compound  space group  system  method  remark  result
InGaZnO4  -  lattice O atom given an initial recoil energy, layered, Ga/Zn-ordered structure, axes b < a < c, bonded to 2 Ga and 2 Zn, 182-atom cell at 0 K, kicked about 3° off [-100], 58° from pointing at a bonded neighbour, on a line that passes 0.5 Å from the Ga atom 3.9 Å ahead  r2SCAN molecular dynamics  this method missed its lab check in oxides; may be off, as a trajectory didn't conserve energy well; from the kinematics of one head-on collision with a free atom  E_min of H ions to transfer Ed (any surviving defect) 106 eV; E_min of He ions to transfer Ed (any surviving defect) 37.0 eV; E_min of B ions to transfer Ed (any surviving defect) 24.6 eV; E_min of F ions to transfer Ed (any surviving defect) 23.9 eV; E_min of Ar ions to transfer Ed (any surviving defect) 29.0 eV; E_min of As ions to transfer Ed (any surviving defect) 40.9 eV
fluorinated bixbyite In2O3(111), with 3.4 bridging F per nm²  -  surface In atom (bonded to 5 O, and to O of the adsorbate; 1.6 Å below the adsorbate-free surface's top heavy atom) beside reacted acetylacetone (enol) (split into C5H7O2 (on In) and H (on O)), coverage 0.56 per nm²  r2SCAN on r2SCAN+rVV10 geometries  other products may be lower  ground-state partial charge on In from Bader analysis 1.94 e; Bader charge of In with the core hole (hole charge included) 2.36 e
reaction Ni(tmeda)Cl2(g) + SiH4(g) → Ni(s) + tmeda(g) + SiCl2(g) + 2 H2(g)  -  tmeda: tetramethylethylenediamine  ωB97M(2) with measured sublimation enthalpies  the same calculation in ωB97M-V missed its lab check  298 K reaction enthalpy 1.42 eV
Rh  #225  (111) cleavage through a layer of substitutional Cr on Rh sites, 4.0 Cr per nm² or 1 per 4 primitive cells of the plane, neutral cell, cut between atomic planes 2.19 Å apart  PBEsol on rescaled r2SCAN geometries  not checked against measurements  rigid ΔW_sep per Cr atom (doped minus pure crystal) 0.34 eV; ideal cleavage strength (rigid separation, estimated at the opening where the r2SCAN stress peaks) 38.3 GPa; peak traction change Δσ_max/σ_max,0 relative to the pure crystal (estimated at the r²SCAN peak opening) 1.2 %
cubic Y2O3  Ia-3  Al on Y's site next to interstitial O, charge +2, C1 symmetry, local vibrational mode: the 2nd highest of 3  PBEsol at r2SCAN's lattice  its lab check passed, but had no case like this  harmonic vibrational wavenumber 643 cm^-1
Ga segregant at the Ti-terminated Cu(111)/TiN(111) coincidence interface  -  one solute atom per 0.66 nm², matched at 4:3 surface cells, rotated by 30°, TiN strained by -2.4% and -2.4%  RPBE  the same calculation in r2SCAN missed its lab check; an idealized interface, with no sites tried inside the TiN; the conductor would break within itself first  Rice-Wang embrittlement energy per solute atom, signed negative for embrittlers and positive for cohesion enhancers, solute ending up on the Cu fracture surface -0.08 eV
hydroxylated monoclinic HfO2(001), with 7.6 bridging OH per nm²  -  surface Hf atom (bonded to 6 O, and to O of the adsorbate; 1.2 Å below the adsorbate-free surface's top heavy atom) beside intact adsorbed N2O, coverage 0.95 per nm²  r2SCAN ΔSCF on r2SCAN+rVV10 geometries  its lab check passed, but had no case like this; less sure for a transition metal in a compound  hafnium 4f7/2 core-electron binding energy shift (ΔCEBE) from the same level in the substrate 0.07 eV; initial-state contribution to the substrate-referenced hafnium 4f7/2 binding-energy shift -0.14 eV; Hf 4f7/2 XPS shift due to final-state effects, measured from the substrate's own peak 0.21 eV
amorphous In-Ga-Zn oxide (In:Ga:Zn = 2:3:1)  -  O atom (bonded to 2 In and 1 Ga at 1.88 to 2.04 Å), defect-free, quenched sample 5  HSE06 on r2SCAN geometries  such values missed their lab check; a learned potential made the glass  ¹⁷O C_Q 5.55 MHz
Ti5Si3  #193  B bound to the Si vacancy, B next to 9 Ti, including the vacancy's formation, B taken from α-rhombohedral B, removed Si referred to the pure element  PBEsol on rescaled r2SCAN geometries  not checked against measurements  E_sol (no ZPE) 1.35 eV
Si–N bond cleavage by aqueous HF2⁻ in the silicon nitride cluster model SiF3-N(SiH3)2  -  2 further explicit waters, etchant at 1 mol/L, associative path  r2SCAN-D4/SMD//B3LYP-D4  this method missed its lab check; the change with temperature is unreliable; ωB97M-V's Si-N barriers are far below those from measured etch rates  base-10 logarithm of the per-bond Eyring rate in s⁻¹ at 80 °C and an etchant concentration of 1 mol L⁻¹ 7.7
amorphous gallium zinc oxide with an atomic Ga:Zn ratio of 1:2  -  Zn atom (neighbours O at 1.88, 1.90 and 1.92 Å; nearest metal Ga at 3.08 Å; 2.07 Å from the defect) at an O vacancy with one H 2.1 Å away (charge 0; as H on metal; the missing O was bonded to 1 Ga and 3 Zn; the metals nearest to the vacant site are Ga at 1.7 Å, Zn at 2.1 Å, Zn at 2.4 Å, Zn at 2.4 Å and Zn at 3.3 Å)  LAK on r2SCAN geometries  a learned potential made the glass; it may ionize in a larger cell; this form is never the stable one in HSE06  integrated s spin density within the atom's PAW sphere 0.000 electrons; l = 1 projected spin population in the atom's PAW augmentation sphere 0.004 electrons; local d spin magnetization in the PAW sphere 0.012 electrons
amorphous phase of In-Ga-Zn-O with 3:1:1 cation stoichiometry  -  Ga atom (bonded to 4 O at 1.81 to 1.87 Å), defect-free, quenched sample 6  r2SCAN  such values missed their lab check; a learned potential made the glass  ⁷¹Ga NMR quadrupolar coupling parameter C_Q 12.9 MHz; quadrupolar asymmetry parameter ηQ 0.79
BAs (F-43m) with Te on 1.56% of the As sites (5.7×10²⁰ cm⁻³)  -  periodic array of neutral dopants, at the undoped r2SCAN lattice, no spin-orbit coupling  r2SCAN  the same calculation in HSE06 missed its lab check  optical effective mass of the undoped host in the rigid-band approximation at the same electron concentration 0.330 m₀; unscreened free-carrier plasma energy from rigid filling of the undoped host's conduction bands to the same electron concentration 1.54 eV
rhombohedral LaAlO3  #167  H in an interstitial position (H_i), charge -1, Ci symmetry, local vibrational mode: the 2nd highest of 3  r2SCAN  -  Δω_harm (H→D at the defect) -295.9 cm^-1; harmonic H/D frequency ratio with the defect's H replaced by D 1.359
product-side complex on the gas-phase silylation pathway from Co(CH2CHCH2)(CO)3 + Si2Cl6 to Co(SiCl3)(CO)3 + SiCl3CH2CHCH2  -  singlet  r2SCAN-D4//ωB97X-D3(BJ)  not checked against measurements  enthalpy relative to the separated reactants at 298 K -97.8 kJ/mol
orthorhombic (Pca2_1) HfO2(001) ferroelectric capacitor with Mo(110) electrodes at zero bias  -  8 cation planes thick, bcc Mo strained to fit the film, abrupt single-domain model, polarization counted from cubic fluorite, with 1/2 O added and 1/2 H added for each outermost cation at its top interface, polarized away from the top interface, planes counted from the interface that the polarization points away from  r2SCAN+rVV10  not checked against measurements  polar cation–anion off-centring along the film normal in cation layer 1 0.29 angstrom; polar cation–anion off-centring along the film normal in cation layer 2 0.29 angstrom; polar cation–anion off-centring along the film normal in cation layer 3 0.30 angstrom; polar cation–anion off-centring along the film normal in cation layer 4 0.30 angstrom; polar cation–anion off-centring along the film normal in cation layer 5 0.30 angstrom; polar cation–anion off-centring along the film normal in cation layer 6 0.31 angstrom
α-quartz SiO2  #154  Ge–Cu defect pair (Ge_Si–Cu_i), charge 0, spin 1/2, about C1 symmetry, nucleus: Si with 4 O at 1.61 to 1.62 Å, 2.78 Å from the atom with the most spin  DD-PBE0 on HSE06 geometries  this charge is never the stable one; the isotropic part lacks core polarization  ²⁹Si a_iso -1.78 MHz; anisotropic ²⁹Si hyperfine constant b (A∥ = a + 2b) -1.82 MHz
amorphous In-Ga-Zn oxide (In:Ga:Zn = 1:4:1)  -  In atom (neighbours O at 2.10, 2.10, 2.12, 2.12 and 2.13 Å; nearest metal Ga at 3.23 Å; 4.43 Å from the defect) at an O vacancy holding one H (charge 0; as H on metal; the missing O was bonded to 3 Ga and 1 Zn; nearest metals Ga at 1.7 Å, Ga at 1.9 Å, Ga at 2.5 Å, Zn at 2.7 Å and Ga at 3.6 Å)  r2SCAN  a learned potential made the glass; it may ionize in a larger cell; this form is never the stable one in HSE06  integrated s spin density within the atom's PAW sphere 0.003 electrons; l = 1 projected spin population in the atom's PAW augmentation sphere 0.000 electrons; local d spin magnetization in the PAW sphere 0.000 electrons
amorphous phase of In-Ga-Zn-O with 2:1:3 cation stoichiometry  -  In atom (bonded to 5 O; 2.81 Å from the defect) at interstitial H (charge -1; as a hydroxyl; nearest metals Zn at 2.3 Å, In at 2.5 Å, Zn at 2.6 Å, In at 2.8 Å and In at 2.8 Å)  r2SCAN  not checked against measurements; a learned potential made the glass; it may ionize in a larger cell; metals trap two of the electrons, and in HSE06 such forms are almost never as stable as charge +1; without the cell's charged background, about 0.2 eV higher per unit of positive charge; with the core hole its sign may differ  initial-state In 1s binding energy relative to the average for indium in the defect-free film 0.25 eV; In 1s binding energy shift in the initial-state approximation, relative to the same atom without the defect 0.14 eV
4H-SiC  -  Mg–C defect pair (Mg_Si–C_i), on the quasi-cubic site of Si, net spin 1 μB at charge +1 and 0 μB at charge 0, in a metastable form at charge 0  r2SCAN + one-dimensional multiphonon theory with HSE06 coupling  it has rearranged away from the named sites; from an extrapolated curve; such values missed their lab check badly, and real capture can be far faster  hole capture cross-section σp at 300 K via direct multiphonon emission, defect charge q = 0 before capture 2.7e-15 cm²
the reaction CHCNH* → CCNH* + H* on Pt(111)  -  -  RPBE//rev-vdW-DF2  not checked against measurements  ΔEr (each adsorbed species calculated separately) 0.20 eV
regular aluminum–oxygen bond near the interface of Al2O3 on GaN(0001)  -  1.1 Å into the amorphous Al2O3 from interface 2, the N face, (000-1), of GaN against Al2O3, total charge 0, reaction: Al-O + H2 → Al-H + H-O  r2SCAN  one path at one site in one model; not checked against measurements  initial-state energy, EIS, with the lone neutral site and H2 in the gas phase as the energy zero 0.76 eV; energy of the transition state with respect to the neutral site plus free H2 2.51 eV; final-state energy relative to the isolated neutral site and gas-phase H2 2.19 eV
Al2O3 (amorphous, F coverage 7.2 nm⁻²)  -  etch step *AlF + *O + HF(g) + HF(g) → *AlF-F + *O-H + HF(g) (HF splitting its H-F bond over AlF and O, with a second HF as the proton's relay), at a site with one Al that starts bonded to F at 1.78, O at 1.80, O at 1.88, O at 1.88 and O at 1.88 Å, 1.11 nm² cell  HSE06-D3(BJ)//r2SCAN+rVV10  not checked against measurements; one patch of a glass that a learned potential made; one site of one small amorphous model; other bonds change too; the surface is metastable, as it has a lower form  net energy change from separated reactants to separated products at the best site located -1.28 eV
fluorinated monoclinic ZrO2(-111) surface at a F coverage of 18.0 nm⁻²  -  reaction Zr* + F* + CH3COOH(g) → Zr(CH3COO)* + HF(g) at a top Zr atom (originally bonded to 6 F; already out on the surface, 6.4 Å from its lattice site), in a rebuilt form of the surface, 1.33 nm² cell  ωB97M-V//r2SCAN+rVV10  not checked against measurements; the surface has many rebuilt forms, and lower ones may exist; the surface is metastable, as it has a lower form  ligand-uptake reaction energy -0.65 eV